Computed values

| compound | system | functional | remark | result |
|---|---|---|---|---|
| amorphous Si3N4 with 4.3 F and 4.3 NH per nm² | C atom (bonded to 2 C and N) of intact adsorbed aniline, coverage 0.86 per nm² | PBEsol ΔSCF on r2SCAN+rVV10 geometries | not checked against measurements; one small patch, and a learned potential made the glass; the surface is metastable, as it has a lower form | C 1s core-level shift (CLS) referenced to C bonded to N and 2 C atoms in gas-phase PhNH2 -0.13 eV |
| bare non-crystalline Al2O3 | C atom (bonded to 3 H and C; one of 2 alike) of intact adsorbed acetylacetone (enol), coverage 0.90 per nm² | PBEsol ΔSCF on r2SCAN+rVV10 geometries | not checked against measurements; one small patch, and a learned potential made the glass; at best metastable, as a reacted form is lower | core-level shift of C 1s with respect to the C bonded to 3 H and C in gaseous acetylacetone, averaged over 2 such atoms -0.24 eV |
| Ru(0001) with one hcp-bound O atom per four top-layer Ru atoms (2×2 periodicity) | C atom (in C8H20N2Si; bonded to 2 H, N and C; C-N 1.50 Å, C-C 1.52 Å; one of 2 alike) of reacted SiH2(NEt2)2 (split into C8H20N2Si (on O and Ru) and 2 × H (on Ru)), coverage 0.57 per nm² | r2SCAN ΔSCF on r2SCAN+rVV10 geometries | not checked against measurements; other products may be lower | core-level C 1s binding-energy shift (relative to C bonded to 2 H, N and C in gaseous SiH2(NEt2)2, after adding the adsorbate-free surface's work function) -0.55 eV; initial-state part of the C 1s shift (relative to C bonded to 2 H, N and C in gaseous SiH2(NEt2)2, after adding the adsorbate-free surface's work function) 1.41 eV; final-state (screening) part of the C 1s shift (relative to C bonded to 2 H, N and C in gaseous SiH2(NEt2)2, after adding the adsorbate-free surface's work function) -1.96 eV |
| adsorbate-free cubic-phase TaN(100) with structural distortion | C atom (bonded to H and 2 C, and to Ta of the surface) of intact adsorbed Pt(MeCp)Me3, coverage 0.65 per nm² | PBEsol ΔSCF on r2SCAN+rVV10 geometries | not checked against measurements; the thin slab distorts; the surface is metastable, as it has a lower form; partly dissociated, with a bond stretched by over 18%; the slab is probably too thin, so it may be 0.4 eV off | core-level C 1s binding-energy shift (relative to C bonded to H, 2 C and Pt in gaseous Pt(MeCp)Me3, 1.41, 1.43 and 2.33 Å from its heavy neighbours, after adding the adsorbate-free surface's work function) -2.70 eV |
| pristine (0001) facet of hexagonal-phase La2O3 | C atom (in C4F3; bonded to C and F, and to O of the surface; C-C 1.34 Å, C-F 1.36 Å, C-surface O 1.26 Å) of reacted hexafluorobutadiene (split into 3 × F (on La) and C4F3 (on La and O)), coverage 0.83 per nm² | HSE06 ΔSCF on r2SCAN+rVV10 geometries | not checked against measurements; other products may be lower; a little less sure, as it converged slowly | C 1s binding energy shift relative to C bonded to 2 F and C in gas-phase C4F6 -2.18 eV |
| α-cristobalite SiO2 (101) with silanol number αOH = 4.9 nm⁻² (single silanols) | C atom (in C4H11NSi; bonded to 2 H, N and C; one of 2 alike) of the adsorbed product of the step O-SiH2(NEt2)* + H → O-SiH(NEt2)* + H2 (earlier: SiH2(NEt2)2 binds at O-H and loses NEt2 as HNEt2), coverage 0.61 per nm² | r2SCAN ΔSCF on r2SCAN+rVV10 geometries | not checked against measurements; the product may have lower forms | ΔEB(C 1s) relative to gas-phase bis(diethylamino)silane (C bonded to 2 H, N and C) 0.02 eV |
| TiN(111), with a full layer of NH in the places of the next N | C atom (in C6H18N3Zr; bonded to 3 H and N; one of 6 alike) of the adsorbed product of the step N-H* + Zr(NMe2)4 → N-Zr(NMe2)3* + HNMe2, coverage 1.08 per nm² | r2SCAN ΔSCF on r2SCAN+rVV10 geometries | not checked against measurements; an idealized termination; the product may have lower forms; the hole is probably overscreened in this small cell | core-level C 1s binding-energy shift (relative to C bonded to 3 H and N in gaseous Zr(NMe2)4, a mean over 8 such atoms, after adding the adsorbate-free surface's work function) -2.31 eV; final-state (screening) part of the C 1s shift (relative to C bonded to 3 H and N in gaseous Zr(NMe2)4, a mean over 8 such atoms, after adding the adsorbate-free surface's work function) -1.29 eV |
| hydroxylated anatase TiO2(001) at a terminal OH coverage of 4.7 nm⁻² | C atom (bonded to H and 2 N; C-N 1.33 Å) of intact adsorbed 1,2,4-triazole, coverage 0.78 per nm² | HSE06 ΔSCF on r2SCAN+rVV10 geometries | not checked against measurements; the real surface's full reconstruction is left out | core-level C 1s binding-energy shift (relative to C bonded to H and 2 N in gaseous triazole, 1.32 and 1.34 Å from its heavy neighbours) -0.33 eV |
| bare MgO (100) substrate | C atom (bonded to 3 H and C; one of 6 alike) of intact adsorbed W(NtBu)2(NMe2)2, coverage 0.57 per nm² | PBEsol ΔSCF on r2SCAN+rVV10 geometries | not checked against measurements | core-level C 1s binding-energy shift (relative to C bonded to 3 H and C in gaseous W(NtBu)2(NMe2)2) -0.67 eV |
| clean (111) surface of platinum | C atom (in C2H5Ga; bonded to 2 H, C and Ga) of reacted GaEt3 (split into C2H5Ga (on Pt) and 2 × C2H5 (on Pt)), coverage 0.94 per nm² | r2SCAN ΔSCF on r2SCAN+rVV10 geometries | not checked against measurements; other products may be lower | core-level C 1s binding-energy shift (relative to C bonded to 2 H, C and Ga in gaseous GaEt3, after adding the adsorbate-free surface's work function) -0.01 eV; initial-state part of the C 1s shift (relative to C bonded to 2 H, C and Ga in gaseous GaEt3, after adding the adsorbate-free surface's work function) 2.04 eV; final-state (screening) part of the C 1s shift (relative to C bonded to 2 H, C and Ga in gaseous GaEt3, after adding the adsorbate-free surface's work function) -2.05 eV |
| SiO2/4H-SiC structure with polar interfaces | C atom (bonded to 1 H at 1.09 Å and 3 Si at 1.99 to 2.01 Å; 3.7 Å from the defect's centre; 0.5 Å into the amorphous SiO2 from the interface at the Si face (0001) of 4H-SiC) at an O vacancy (charge 0; 2.7 Å into the amorphous SiO2 from the interface at the Si face (0001) of 4H-SiC) in a stack | r2SCAN ΔSCF on HSE06 geometries | atoms' shifts narrowly missed their lab check; one small model of the interface | C 1s core-level shift (CLS) referenced to the same atom in the defect-free cell 0.03 eV |
| F/AlN(0001) at θ = 0.75 F per surface Al | C atom (bonded to 3 H and N; C-N 1.49 Å; one of 2 alike) of intact adsorbed Hf(NMe2)4, coverage 1.00 per nm² | PBEsol ΔSCF on r2SCAN+rVV10 geometries | not checked against measurements; the slab has an unscreened polarization field; partly dissociated, with a bond stretched by over 18%; a bond of the surface opens | C 1s CLS referenced to C bonded to 3 H and N in free Hf(NMe2)4, average of 8 like atoms 0.48 eV |
| clean (0001) surface of cobalt | C atom (in CH3Al; bonded to 3 H and Al) of reacted AlMeCl2 (split into CH3Al (on Co) and 2 × Cl (on Co)), coverage 1.19 per nm² | r2SCAN ΔSCF on r2SCAN+rVV10 geometries | not checked against measurements; other products may be lower; the hole is probably overscreened in this small cell | core-level C 1s binding-energy shift (relative to C bonded to 3 H and Al in gaseous AlMeCl2, after adding the adsorbate-free surface's work function) -1.87 eV; final-state (screening) part of the C 1s shift (relative to C bonded to 3 H and Al in gaseous AlMeCl2, after adding the adsorbate-free surface's work function) -2.04 eV |
| (-111)-oriented monoclinic HfO2 after surface hydroxylation (2.3 × 10¹⁴ terminal and 2.3 × 10¹⁴ bridging OH groups/cm²) | C atom (bonded to H and 2 C; one of 5 alike) of intact adsorbed benzaldehyde, coverage 0.76 per nm² | PBEsol ΔSCF on r2SCAN+rVV10 geometries | not checked against measurements | core-level C 1s binding-energy shift (relative to C bonded to H and 2 C in gaseous benzaldehyde, a mean over 5 such atoms) -0.14 eV |
| clean (111) surface of iridium | C atom (bonded to H and 2 C, and to Ir of the surface; one of 3 alike) of intact adsorbed HfCp(NMe2)3, coverage 0.98 per nm² | PBEsol ΔSCF on r2SCAN+rVV10 geometries | not checked against measurements; partly dissociated, with a bond stretched by over 18% | core-level C 1s binding-energy shift (relative to C bonded to H, 2 C and Hf in gaseous HfCp(NMe2)3, after adding the adsorbate-free surface's work function) -0.52 eV |
| 4H-CSi | interstitial titanium atom, 4H polytype, charge +4, atom: C with 4 Si at 1.94 to 2.11 Å and 1 Ti at 1.97 Å, 2.0 Å from the defect | HSE06 ΔSCF on r2SCAN geometries | such values missed their lab check | C 1s BE shift referenced to the same crystallographic site in the pristine host 2.83 eV; C 1s core-level shift with respect to the site-averaged pristine bulk value 2.80 eV |